DFT results

TiGeO4 (space group Cmmm, No. 65), ε_[001] = -0.75%, uniaxial
functional: rigid-ion Morse (force field)
E_strained − E_unstrained: 0.742 meV/atom
σ_uniaxial (tensile > 0): -3.206 GPa